Calculated properties

We ran DFT (r2SCAN) on YAuSb (space group F4̄3m) and found that its cell volume per atom is 25.9 Å3/atom. We ran r2SCAN+rVV10 on CuW₃Te₂I₃ (space group P1̄) (spin-paired calculation) and found that its cell volume per atom is 27.5 Å3/atom. When BiXeF₇ (space group P2₁/m) is calculated with r2SCAN+D4, the cell volume per atom is 20.4 Å3/atom. When W2Re2C3 (space group R-3m) is calculated with DFT (r2SCAN), the cell volume per atom is 10.8 Å3/atom. We ran optB86b-vdW on TeOBrCl₃ (space group P1) and found that its cell volume per atom is 27.0 Å3/atom. We ran DFT (PBE) on V3PN (space group Cmcm) and found that its cell volume per atom is 11.1 Å3/atom. We ran r2SCAN+U on TlFe(SO4)2 (space group R-3) and found that its cell volume per atom is 14.0 Å3/atom. We ran r2SCAN+U+rVV10 on CuTiBr₄ (space group P2₁) and found that its cell volume per atom is 25.4 Å3/atom.